- clean Mo(110), surface Mo atom (bonded to 10 Mo, and to Br of the adsorbate; level with the adsorbate-free surface's top heavy atom; one of 6 alike) beside reacted Br2 (split into 2 × Br (on Mo)), areal coverage of 0.89 per square nanometer: RPBE ΔSCF on r²SCAN+rVV10 geometries (remark: other products may be lower) Fermi-referenced Mo 3d5/2 XPS binding energy calibrated to a single measured peak 227.70 eV, ΔEB(Mo 3d5/2) relative to the substrate line -0.19 eV